Computed values

Formula & Space group & Case & Functional & Remark & Result \\
\hline
baddeleyite-type HfO$_2$ & - & substitutional strontium on the hafnium site next to a vacancy on the oxygen sublattice (Sr$_\text{Hf}$–V$_\text{O}$), in its lowest form at each charge & DFT-r2SCAN & the supercell may bias an open shell's anisotropy; not checked against measurements & lowest diagonal component of the elastic dipole tensor in its principal axes, for charge state -1 and a Fermi level at the valence band edge (positive if it swells the crystal) 5.7 eV; middle principal elastic dipole moment at charge -1, Fermi level at VBM (sign convention: positive expands the crystal) 11.1 eV; P$_1$ in the -1 charge state for E$_F$ = E$_v$ (elastic dipole principal values ordered P$_1$ ≥ P$_2$ ≥ P$_3$, positive for dilatation of the crystal) 18.3 eV \\
4H-SiC & P6$_3$mc & antisite carbon on the silicon sublattice next to substitutional gallium on the silicon site (C$_\text{Si}$–Ga$_\text{Si}$), in its lowest form at each charge & DFT-HSE06 & not checked against measurements & algebraically smallest eigenvalue of P$_{ij}$, the elastic dipole tensor, in the 0 charge state (positive if the crystal expands) -13.0 eV; P$_2$ (q = 0), elastic dipole tensor eigenvalue with P$_1$ ≤ P$_2$ ≤ P$_3$ (positive for expansion) -6.2 eV; P$_1$ in the 0 charge state (elastic dipole principal values ordered P$_1$ ≥ P$_2$ ≥ P$_3$, positive for dilatation of the crystal) -5.5 eV \\
θ-Al2O3 & C2/m & S on O's site next to a vacancy of O, in the lowest form on its migration path & DFT-r2SCAN & not checked against measurements & algebraically smallest eigenvalue of P$_{ij}$, the elastic dipole tensor, in the 0 charge state (positive if the crystal expands) 6.4 eV; P$_2$ (q = 0), elastic dipole tensor eigenvalue with P$_1$ ≤ P$_2$ ≤ P$_3$ (positive for expansion) 7.0 eV; P$_1$ in the 0 charge state (elastic dipole principal values ordered P$_1$ ≥ P$_2$ ≥ P$_3$, positive for dilatation of the crystal) 20.6 eV \\